Calculated properties

r2SCAN+rVV10 gives BiRuTaO₇ (P-1) a formation energy of -1.77 eV atom⁻¹.
r²SCAN predicts that a (1 0 1) slab of FeO(O₂) (Imma) has a surface energy of 0.13 J m-2.
r2SCAN+rVV10 gives ZnGe₂P₂ (C2) a volumetric mass density of 4.46 g/cc, a ΔE vs. competing phases of 12 meV per atom and a cohesive energy per atom of 3.59 eV atom⁻¹.
r²SCAN predicts that Ag2AlBO4 (P21/c) has a formation energy of -1.86 eV atom⁻¹.
r²SCAN predicts that BaCu₃PSe₅ (P1) has a cell volume per atom of 23.9 A^3/atom.
r2SCAN+rVV10 gives FeCuAsI (Cm) a formation energy of 0.07 eV atom⁻¹.
r2SCAN+rVV10 gives Li7SbS2 (Imm2) a magnetic moment per atom of 0.00 μB/atom.
r2SCAN+U gives Co₃AsO₆ (R3) a cell volume per atom of 9.6 A^3/atom.
r²SCAN predicts that ordered Sn₀.₃₇₅Ge₀.₆₂₅ (I-42m) has a volumetric mass density of 5.49 g/cc, a ΔE vs. competing phases of 36 meV per atom, a cohesive energy per atom of 3.61 eV atom⁻¹ and a density of states at the Fermi energy of 0.01 per eV per atom.
r²SCAN predicts that HfNiH₃ (Cmcm) has a volumetric mass density of 10.45 g/cc, a ΔE vs. competing phases of -86 meV per atom, a cohesive energy per atom of 4.04 eV atom⁻¹ and a density of states at the Fermi energy of 0.22 per eV per atom.
r²SCAN predicts that FePd6Au (I41/amd) has a bulk elastic modulus of 181 GPa.
r²SCAN gives Ge (I41/a) a bulk elastic modulus of 65 GPa. Experiment gives Ge (diamond, Fd-3m) a bulk modulus of 77.2 GPa (298 K).